1. HfGeO4 in Pc: GGA-PBE elastic-constant Debye temperature TD 498.9 K